DFT results

When N at the Σ11 (113) symmetric tilt grain boundary about [1-10] in bcc Mo (0.99 nm² per solute atom) is calculated with RPBE (remark: the same calculation in r2SCAN missed its lab check), the impurity segregation energy at the preferred site with respect to an interstitial position in bulk Mo (negative = exothermic) is -2.27 eV.